Simulation summary

compound	symmetry	case	method	remark	CBM effective mass [m_e]	experimental value
ordered Ca0.5Sr0.5SnO3	P4/mmm, No. 123	under an applied pressure of 3 GPa	TPSS	-	0.23	-
Al5PAs4	R3m	+0.5% biaxial strain in the (0001) plane	revTPSS	-	0.31	-
Se3SiZn	Cm, No. 8	under an applied pressure of 1.5 GPa	rVV10	doubtful	1.02	-
ordered Ge0.125Si0.875C	P3m1, No. 156	-	GFN1-xTB (tight binding)	-	0.55	-
Cl2F2HgK2	I4/mmm, No. 139	-	PBEsol	-	0.68	-
GeHgSe2	Pmn2_1, No. 31	ε_biax = +2.4% in the (001) plane, all other strains zero	PBE	doubtful: it relaxed to a cell whose proportions differ from the given one's by over 8%	0.38	-
In2LaO6Y	P3m1, No. 156	under an applied pressure of 9 GPa	PBEsol	-	0.33	-
ITe	-	ultrathin sheet, both in-plane lattice constants changed by -1.5%	PBEsol	-	0.20	-
OSb2Sr4	I4/mmm, No. 139	lattice parameters set to Ca4Sb2O values	RPBE	-	0.17	-
AsSSe2Tl3	Cm, No. 8	under uniaxial strain of -1.6% in the [001] direction	PBEsol	-	0.44	-
ordered AlIn0.5Ga0.5O3	R3, No. 146	under an applied pressure of 6 GPa	LAK	-	0.33	-
cubic GaP	-	-	PW91	doubtful	0.10	electron mass 0.35 m_e (298 K)